DFT results

Compound & Method & Energy from the start [eV] \\
\hline
Si: the Si(001) surface with 1 B, 1 P and 3 H added, and 1 Si removed, structure 4639b2 & r²SCAN & -0.24 \\
HfO2: monoclinic HfO2 with 3 H added, in charge state +1, structure ceb33f & PBEsol & -0.76 \\